harmonic transition-state theory on r2SCAN+rVV10//rev-vdW-DF2 predicts that the dissociation of adsorbed CH3CH2C into adsorbed CH3CHC and H on Ru(10-11) (remark: the same calculation in rev-vdW-DF2 missed its lab check on barriers) has a log10 k_fwd (s⁻¹) at 200 °C of 8.5, a log10 k_fwd (s⁻¹) at 300 °C of 9.3, a log10 k_fwd (s⁻¹) at 400 °C of 9.8 and a log10 of the reverse reaction rate per site in s⁻¹ at unit coverages and 300 °C of 7.5.
harmonic transition-state theory on rev-vdW-DF2 gives the reaction Mo((CH3)3CN)2(N(CH3)2)2* → Mo(CH3C(CH2)(CH3)N)((CH3)3CN)(N(CH3)2)2* + H* on Mo(111) (remark: this method missed its lab check on barriers) a log10 k_fwd (s⁻¹) at 200 °C of 8.7, a log10 k_fwd (s⁻¹) at 300 °C of 9.5, a log10 k_fwd (s⁻¹) at 400 °C of 10.0, a log10 of the reverse reaction rate per site in s⁻¹ at unit coverages and 300 °C of 5.6 and a log10 of the reaction probability per incident gas molecule at 300 °C of 0.0.